DFT results

compound & symmetry & system & functional & remark & result \\
\hline
Sr5Pd2Sn & Fmmm & neutral Sr vacancy (3-fold site), 32-atom cell & r²SCAN+D3(BJ)-ATM & - & density of states within about 0.4 eV of the Fermi level 0.495 states/eV per atom \\
Al₄BaGe₄Sr & Cmmm, #65 & - & PET-MAD-S 1.6 (machine-learned potential) & doubtful: it relaxed to a cell whose proportions differ from the given one's by over 8% & bulk modulus 48 GPa \\